cubic InP (F-43m), Ni dopant on an In site, -1 charge state with 2 unpaired e⁻; r2SCAN + T-matrix (remark: not checked against measurements; the defect's scattering is probably a little low; a charged defect's resonance can depend on the cell's size; leaves out scattering by the defect's spin or reorientation); lowest resonant phonon-scattering frequency (sharp or broad, from the scattering phase shifts) 2.4 THz
4H-SiC (P63mc), vanadium (V, which isn't a vacancy) on Si's site next to a vacancy of C, on the hexagonal site of C and the hexagonal site of Si, net spin 0 μB at charge -1 and 1 μB at charge -2, in a metastable form at charge -2; HSE06 (remark: such values missed their lab check); emission width at 0 K (hole capture at charge -2) 0.36 eV
Ce-substituted wurtzite ZnO (cation-site fraction 2.08%) with compensating cation vacancies (cation-site fraction 2.08%), cell and ions relaxed to zero stress, one Zn46CeO48 SQS cell, single ferroelectric domain; r2SCAN (remark: the same calculation in r2SCAN+rVV10 missed its lab check); piezoelectric constant d33 11.5 pm/V; piezoelectric constant d31 -5.5 pm/V; piezoelectric constant d15 -11.0 pm/V; piezoelectric constant d33,f of a clamped film (along c) 6.23 pm/V
initial intermediate in the rupture of the Si-N bond of Si(NH2)2(OH)-NHSiH3, a molecular model of silicon nitride, by the OH⁻ anion in water, 4 further explicit waters, etchant at 1 mol/L, associative path; at this point: adduct; B3LYP-D4/C-PCM; Si-N distance (bond to the leaving group) 1.763 Å
deposition of one formula unit of solid RuAl from one RuF5(g) and 4/3 Al(CH3)3(g), releasing 1/3 AlF3(g) and 4 CH3F(g); RPBE//rev-vdW-DF2 (remark: this method missed its lab check, putting depositions too far uphill); electronic reaction energy -4.57 eV; reaction free energy with each gas at 1 bar (200 °C) -5.21 eV; reaction free energy with each gas at 1 bar (300 °C) -5.37 eV; reaction free energy with each gas at 1 bar (400 °C) -5.52 eV
surface step HI* + O* → OH* + I* on Si-terminated HfSi(210) (axes b < c < a); optB88-vdW//rev-vdW-DF2 (remark: the same calculation in rev-vdW-DF2 missed its lab check); activation barrier from the separately adsorbed reactants 0.30 eV
dissociation of adsorbed CH2 into adsorbed CH and adsorbed H on the Si-terminated (011) surface of IrSi (b < a < c setting) precovered with 7.6 Si per nm², 1.57 nm² surface supercell; harmonic transition-state theory on optB88-vdW//rev-vdW-DF2 (remark: the same calculation in rev-vdW-DF2 missed its lab check on clean surfaces' barriers); log10 of the forward rate constant in s⁻¹ (200 °C) 0.0; log10 of the forward rate constant in s⁻¹ (300 °C) 2.3; log10 of the forward rate constant in s⁻¹ (400 °C) 4.0; log10 of the backward rate constant in s⁻¹ (300 °C, per site at unit coverages) -2.1
vacant O site near the amorphous SiO2/monolayer MoS2 interface, 4.5 Å into the amorphous SiO2 from interface 1, total charge 0, reaction: Si-Si + a free H atom → Si• + H-Si, or a bridge of H; HISS (remark: one path at one site in one model; may include a change elsewhere in the stack; the start is hardly a minimum; not checked against measurements); energy of the initial state relative to the neutral site alone and a free H atom 0.13 eV
alpha-GaN, pair made of a Sc dopant on a Ga site and a Ga monovacancy, charge -2, spin 1/2, about C1 symmetry, nucleus: Ga with 4 N at 1.92 to 1.95 Å, 1.93 Å from the atom with the most spin; PBEsol on HSE06 geometries (remark: the isotropic part lacks core polarization); isotropic ⁶⁹Ga hyperfine coupling a -74.2 MHz; axial ⁶⁹Ga hyperfine coupling b (A∥ = a + 2b) 2.93 MHz
amorphous In-Ga-Zn oxide (In:Ga:Zn = 1:2:1), O atom (bonded to 1 In, 1 Ga and 1 Zn at 1.81 to 2.12 Å), defect-free, quenched sample 5; r2SCAN (remark: such values missed their lab check; a learned potential made the glass); quadrupole coupling C_Q of ¹⁷O 3.97 MHz; field-gradient asymmetry η 0.61
In-Ga-Zn oxide (amorphous, 4:1:1 metal atomic ratio), Ga atom (with a share of the trapped electrons; neighbours O at 1.85, 1.86 and 1.94 Å; nearest metal In at 2.70 Å; 1.84 Å from the defect) at an O vacancy holding one H (charge -1; as H on metal; the missing O was bonded to 2 In, 1 Ga and 1 Zn; nearest metals In at 1.7 Å, Ga at 1.8 Å, Zn at 2.3 Å, In at 2.5 Å and Zn at 3.8 Å); r2SCAN (remark: such values missed their lab check; a learned potential made the glass; metals trap two of the electrons, and in HSE06 such forms are almost never as stable as charge +1); quadrupole coupling C_Q of ⁷¹Ga 18.2 MHz; field-gradient asymmetry η 0.39
wurtzite AlN, pair made of a Ti dopant on an Al site and an Y dopant on an Al site, charge 0, spin 1/2, about Cs symmetry, nucleus: Al with 4 N at 1.87 to 1.91 Å, 2.95 Å from the atom with the most spin, mean of 2 alike; r2SCAN on HSE06 geometries; quadrupole coupling eQVzz/h of ²⁷Al -2.70 MHz; net spin on the atom (in its Voronoi cell) 0.004 electrons
hexagonal La2O3 (P-3m1), C dopant on a La site, total spin moment of 1 μB in the -2 charge state and 2 μB in the -3 charge state, with a metastable structure in the -3 charge state; DD-r2SCAN (remark: it has rearranged away from the named sites; one charge is never the lowest (negative U); the same atoms are lower as another defect; such values missed their lab check); vertical photoionization energy (electron release from charge -3) 1.77 eV
ferroelectric orthorhombic HfO2, pair made of a Mg dopant on a Hf site and a Si dopant on a Hf site, charge -3, C1 symmetry, local vibrational mode: the 2nd highest of 2, mainly a stretch of O-Si; r2SCAN (remark: may lie within the host's longitudinal optical band); share of the mode's kinetic energy (on an O 1.67 Å from the defect's Si) 0.60; share of the mode's kinetic energy (on the defect's Si) 0.28
cubic Cu (Fm-3m), kink in the B step (close-packed, with a triangular microfacet) on the (111) surface, modeled as a stepped and kinked (13 15 7) surface, not reconstructed, inter-kink distance = 8.8 Å, terrace width = 7.3 Å; r2SCAN+rVV10 on rescaled PBEsol geometries (remark: this method missed its lab check; not converged with the slab's thickness or the k-mesh); mean distance between thermal kinks (estimated at 25 °C for independent kinks) 53 nm
GaF3(01-12) at its fivefold site, ligand transfer F* + B(CH3)3 → CH3* + BF(CH3)2, which hands CH3 to a top Ga atom (originally bonded to 5 F), surface unit cell of 2.01 nm²; HSE06-D3(BJ)//r2SCAN+rVV10 (remark: not checked against measurements); adsorption energy before reaction (negative if bound) -0.65 eV; reaction energy (from the separated reactants to the separated products) -0.04 eV; reaction energy (from the separated reactants to the adsorbed products, before desorption) -1.03 eV; desorption energy of the gaseous product 0.98 eV
reaction Mo((CH3)3CN)2(N(CH3)2)2* → Mo((CH3)3CN)(N(CH3)2)2* + (CH3)3CN* on Si-terminated Mo5Si3(110); harmonic transition-state theory on r2SCAN+rVV10//rev-vdW-DF2 (remark: the same calculation in rev-vdW-DF2 missed its lab check on barriers); log10 of the forward rate constant in s⁻¹ (200 °C) 1.3; log10 of the forward rate constant in s⁻¹ (300 °C) 3.0; log10 of the forward rate constant in s⁻¹ (400 °C) 4.2; log10 of the backward rate constant in s⁻¹ (300 °C, per site at unit coverages) -11.2; log10 of the reaction probability per collision from the gas (300 °C) 0.0
sapphire (Al2O3), pair made of a C dopant on an Al site and a Ca dopant on an Al site, charge +1, spin 1/2, about C1 symmetry, nucleus: O with 4 Al at 1.87 to 2.04 Å, 2.74 Å from the atom with the most spin; PBEsol on HSE06 geometries (remark: a lower, rearranged state exists); isotropic ¹⁷O hyperfine coupling a -4.71 MHz; axial ¹⁷O hyperfine coupling b (A∥ = a + 2b) -7.57 MHz; quadrupole coupling eQVzz/h of ¹⁷O 1.35 MHz; net spin on the atom (in its Voronoi cell) 0.045 electrons
gas-phase protolysis WHCp2(OH) + H2O → WCp2(OH)2 + H2; r2SCAN-D4//ωB97X-D3(BJ) (remark: the same calculation in ωB97M-V missed its lab check on activation energies); activation enthalpy at 298 K (from separated reactants, singlet path) 159.3 kJ/mol
rutile SnO2 (P4_2/mnm), Co dopant on a Sn site, charge-state-specific ground-state geometry; r2SCAN (remark: the supercell may bias an open shell's anisotropy; not checked against measurements); lowest principal value of the elastic dipole (positive if it expands the crystal) (charge 0) -15.0 eV; middle principal value of the elastic dipole (positive if it expands the crystal) (charge 0) -13.6 eV; highest principal value of the elastic dipole (positive if it expands the crystal) (charge 0) -11.6 eV
gas-phase reaction TiF4 + HBr → TiBrF3 + HF; transition-state theory with Eckart tunneling on ωB97M-V//ωB97X-D3(BJ) (remark: this method missed its lab check on rates); log10 of the reaction probability per collision (100 °C, high-pressure limit) -11.1; log10 of the reaction probability per collision (200 °C, high-pressure limit) -9.4; log10 of the reaction probability per collision (300 °C, high-pressure limit) -8.4; log10 of the reaction probability per collision (400 °C, high-pressure limit) -7.6
TiCl4* dissociation to TiCl3* + Cl* on the (110) face of Al-terminated Al3Ti carrying 3.6 CH3CH(CH2)CH3 per nm², 1.4 nm² surface supercell; harmonic transition-state theory on RPBE//rev-vdW-DF2 (remark: the layer rearranges into a higher form than its reference, and a lower one may exist; getting through the layer probably has a higher barrier; may be too fast, as any rise to the separated fragments isn't counted); log10 of the reaction probability per collision from the gas (300 °C, if the layer doesn't block it) -30.0
gaseous SeMe(vinyl), name: methyl(vinyl)selenium; G0W0@ωB97X-D3(BJ)//ωB97X-D3(BJ) (remark: not checked against measurements); binding energy of occupied level 9 (counted from the highest, with levels of like energy grouped) 21.0 eV; binding energy of occupied level 10 (counted from the highest, with levels of like energy grouped) 23.6 eV; binding energy of occupied level 11 (counted from the highest, with levels of like energy grouped) 25.0 eV
reactant complex of the gas-phase oxidative addition IrCp + CH3OH → IrH(CH3O)Cp, spin multiplicity 3; PBE0-D3(BJ)//ωB97X-D3(BJ) (remark: not checked against measurements; strong spin-orbit coupling is left out); enthalpy at 298 K relative to the separated reactants -103.8 kJ/mol
amorphous In-Ga oxide (In:Ga = 3:1), In atom (bonded to 6 O; 2.20 Å from the defect) at an O vacancy (charge +2; the missing O was bonded to 3 In and 1 Ga; nearest metals In at 2.1 Å, In at 2.2 Å, In at 2.6 Å, Ga at 2.6 Å and In at 3.6 Å); r2SCAN (remark: not checked against measurements; a learned potential made the glass; without the cell's charged background, about 0.2 eV higher per unit of positive charge; with the core hole its sign may differ); initial-state In 1s binding-energy shift (relative to its element's mean in the defect-free film) -0.41 eV; initial-state In 1s binding-energy shift (relative to the same atom without the defect) -0.11 eV
the gas-phase reaction Ru(C2H5)Cp(CO)2 + SiF(OH)(OSiH3)2 → Ru(OSiF(OSiH3)2)Cp(CO)2 + C2H6, second reactant: a molecular model of a silanol beside a fluoride; surface modeled: silica; r2SCAN-D4 on a saddle from the learned potential OrbMol-v2 (remark: not checked against measurements; DFT didn't confirm this saddle); transition-state electronic energy relative to the separated reactants (singlet path, step 2 of 2) 113.8 kJ/mol
adsorbate-free rutile-type TiO2(110), ordered monolayer of the alcohol C4H10O (R-OH → RO* + H*, R = butyl, H* on a surface anion), 2-molecule cell, 3.49 molecules/nm²; rev-vdW-DF2 (remark: this kind of calculation missed its lab check; sensitive to the slab's thickness; protons moved, so the layer isn't quite the equation's product); monolayer thickness (from the uncoated surface's top atom to the molecules', not counting H) 3.5 Å
2H-WSe2 (P63/mmc) substitutionally doped with sulfur to 6.7×10²⁰ cm⁻³ (2.08% of the selenium sites), ordered uncharged dopants in a bulk layered crystal, r2SCAN+rVV10-optimized lattice of the undoped material, spin-orbit effects ignored; LAK on r2SCAN+rVV10 geometries (remark: not checked against measurements); shift of the valence band edge on doping (aligned at the host's cores) 0.007 eV; spectral weight kept by the valence band edge 100 %; share of the valence band edge on S 0.7 %; shift of the conduction band edge on doping (aligned at the host's cores) 0.007 eV; spectral weight kept by the conduction band edge 100 %; share of the conduction band edge on S 0.5 %
clean (111) surface of iridium, band of the Ir-H stretch of IrH bonded to 9 Ir (one mode per cell) at the reacting site before the step Br* + H* → HBr (earlier: HBr dissociates at a bond to H), 1.0 nm² supercell; PBEsol; mean length of the stretching bonds 1.600 Å
unsupported (011) nanosheet comprising 8 cationic layers of orthorhombic Pca21-ZrO2, polar c axis, coverage of 3 HCl per 38 Å² on each face; r2SCAN+rVV10 (remark: not checked against measurements; it may have no barrier to the lower form; sensitive to the arrangement of H; only metastable); vacuum level at the polarization's positive face minus that at its negative face -0.36 eV
AlH(CH3) on Al-terminated θ-CuAl2(001) with 6.8 preadsorbed I atoms per nm², 1.46 nm² surface supercell; rev-vdW-DF2 (remark: the surface itself rearranges); shortest bond from adsorbate H to surface Al 1.75 Å; Al-C bond length within the adsorbate 1.96 Å; C-H bond length within the adsorbate 1.10 Å; Al-H bond length within the adsorbate 1.67 Å
Pt2Al3 (P-3m1), free-standing 1.25 nm diameter [0001] nanowire, 40 atoms per repeat, as Al24Pt16; PBEsol on rescaled r2SCAN geometries (remark: not checked against measurements); excess energy over the bulk crystal (0 K) 0.550 eV/atom; excess energy per nominal surface area (0 K) 1.73 J/m²